Calculated properties

At the r2SCAN + one-dimensional multiphonon theory with HSE06 coupling level, the N interstitial (N(i)) in 3C-SiC (net magnetization 1 μB (q = +2), 0 μB (q = +1)) (remark: the spin is unsure; a lower electronic state was found; other routes probably dominate; such values missed their lab check badly, and real capture can be far faster) shows a σn(T = 300 K) for direct multiphonon capture of an electron at a defect of charge +2 of 3.7e-23 cm² and a direct multiphonon-emission cross section for valence-band hole capture at 300 K, q = +1 of 5e-20 cm².